1. the reaction SiHF* → SiF* + H* on Si-terminated NiSi2(111): harmonic transition-state theory on r2SCAN+rVV10//rev-vdW-DF2 (remark: the same calculation in rev-vdW-DF2 missed its lab check on barriers) lg(k_fwd/s⁻¹) at 200 °C 9.6, lg(k_fwd/s⁻¹) at 300 °C 10.2, lg(k_fwd/s⁻¹) at 400 °C 10.7, log10 of the backward rate constant in site⁻¹ s⁻¹ at 300 °C and unit coverages 10.0
2. SiClBr₂ + I⁻ channel of DEA to gaseous SiClBr₂I: PBE0-D3(BJ)//ωB97X-D3(BJ) (remark: not checked against measurements) thermochemical threshold at 0 K 0.00 eV
3. single interstitial Zn atom in a-AlN, +2 charge state, Fermi level at the middle of the gap, averaged over supercells using the most stable site in each: PBEsol on r2SCAN geometries (remark: not checked against measurements; a learned potential made the glass) solution energy relative to bulk Zn 1.23 eV, solution energy referenced to the isolated Zn atom -0.35 eV
4. Al-site Cl at the [11̄0] symmetric tilt Σ3 (111) grain boundary in CsCl-type NiAl, 0.57 nm² per solute atom: DFT (PBEsol) (remark: not checked against measurements) Δ(2γ_int) per solute atom in the Rice-Wang model, solute at its most stable site on either fracture surface (negative = embrittling) -3.91 eV